Simulation summary

Formula  Space group  Case  Method  Remark  γ_surf [J m⁻²]
Al2PSb  I-42d  (110) surface, 4.1 Å film  r2SCAN+D3(BJ)  -  0.75
Sc2V2O7  C2/m, #12  (010) slab, film thickness 4.4 Å  DFT (PBEsol)  -  1.42
Y8IrZn2  C2/m, #12  (110) slab, film thickness 9.6 Å  DFT (PBEsol)  -  1.11
LaRu2SiAs  I4mm, #107  (100) slab, film thickness 8.4 Å  r2SCAN meta-GGA  -  1.78
ScZr3Ru4  R-3m, #166  (10-10) slab, film thickness 6.6 Å  HSE06 hybrid DFT  doubtful: it includes the strain energy of another functional's geometry  2.69
Pb2SSe  I4_1/amd, #141  (110) slab, film thickness 8.5 Å  r2SCAN+rVV10  -  0.43
scandium monotelluride  P4/nmm, #129  (110) slab, film thickness 14.1 Å  BEEF-vdW  doubtful: it includes the strain energy of another functional's geometry  0.39
Ti3WIr2  P4/mmm, #123  (110) slab, film thickness 8.8 Å  DFT (PBEsol)  -  2.46
Ti4CO5  C2/m  (100) surface, 18.3 Å film  DFT-LDA  -  0.96
FeCo4Ni8  C2/m  (001) surface, 10.1 Å film  CHGNet 0.3.0 (machine-learned potential)  -  2.09
Fr2NbSeBr5  I4mm, #107  (100) slab, film thickness 11.3 Å  PET-MAD-S 1.6+D3(BJ) (machine-learned potential)  -  0.26
Hf6Sn2Ge  P-62m, #189  (10-10) slab, film thickness 19.6 Å  optB88-vdW  doubtful: it includes the strain energy of another functional's geometry  1.88
Ba2OsH6  Fm-3m, #225  (111) slab, film thickness 18.4 Å  DFT (PBEsol)  -  0.42
YHOSe  P2_1/m, #11  (100) slab, film thickness 20.6 Å  r2SCAN+D3(BJ)-ATM  -  0.65
TiAgZnIn  P4mm, #99  (110) slab, film thickness 6.3 Å  DFT (PBEsol)  -  1.29
Zr2S3  C2/m, #12  (010) slab, film thickness 21.4 Å  r2SCAN meta-GGA  -  0.74
HfTe  P-6m2, #187  (11-20) slab, film thickness 11.1 Å  TM  doubtful: it includes the strain energy of another functional's geometry  1.36
Sc3RhCo2  P4/mmm, #123  (101) slab, film thickness 5.9 Å  DFT (PBEsol)  -  2.27
CoV  Pm-3m, #221  (110) slab, film thickness 8.1 Å  DFT (PBEsol)  -  2.43
RuFeP4  P2/m  (110) surface, 9.7 Å film  SevenNet-0 (machine-learned potential)  -  0.57
SrHfP2  R3m  (11-20) surface, 11.5 Å film  r2SCAN+SOC  doubtful: it includes the strain energy of another functional's geometry  0.97
W2MoCo3  Pmm2, #25  (110) slab, film thickness 6.4 Å  r2SCAN meta-GGA  -  2.75
Hf6VAs2  P-62m  (10-10) surface, 19.1 Å film  HSE06 hybrid DFT  doubtful: it includes the strain energy of another functional's geometry  1.44
BaTeSe2  C2/c, #15  (001) slab, film thickness 14.4 Å  HSE12  doubtful: it includes the strain energy of another functional's geometry  0.14
MgRhSb  F-43m, #216  (110) slab, film thickness 10.9 Å  HISS  doubtful: it includes the strain energy of another functional's geometry  1.06
CaAuGa  C2/m, #12  (100) slab, film thickness 7.7 Å  r2SCAN+SOC  doubtful: it includes the strain energy of another functional's geometry  1.07
HfTiMoNi  F-43m, #216  (110) slab, film thickness 6.6 Å  DFT (PBEsol)  -  2.38
perovskite cadmium metastannate  -  (100) slab, film thickness 8.4 Å  r2SCAN+D3(BJ)-ATM  -  1.54
Rb2P2MnS6  P21/c  (010) surface, 6.1 Å film  MACE-MPA-0 (machine-learned potential)  -  0.15
Zr2RhAu6  C2/m, #12  (010) slab, film thickness 7.7 Å  PET-OMAD-S (machine-learned potential)  -  1.69
Ti3PN  Cmcm  (110) surface, 6.0 Å film  DFT (PBEsol)  -  2.56
gallium(II) sulfide  Pnnm, #58  (010) slab, film thickness 9.3 Å  r2SCAN meta-GGA  -  1.11